- tetragonal tin antimonide SnSb₂ (P4/mmm): r²SCAN+rVV10 shear modulus 29 GPa, E 76 GPa